half-Heusler ScPtSb (F-43m) by the relaxation of a second structure type (r²SCAN) -> DFT energy gap difference (ZrBeSi-type minus starting phase) -0.75 eV, volume difference of the ZrBeSi-type polymorph relative to the original structure -3.5 %
YNiSb (F-43m) by the relaxation of a second structure type (r²SCAN) -> DFT energy gap difference (ZrBeSi-type minus starting phase) -0.40 eV, volume difference of the ZrBeSi-type polymorph relative to the original structure -0.3 %
half-Heusler MgCuBi by the relaxation of a second structure type (r²SCAN) -> DFT energy gap difference (ZrBeSi-type minus starting phase) 0.00 eV, volume difference of the ZrBeSi-type polymorph relative to the original structure 2.9 %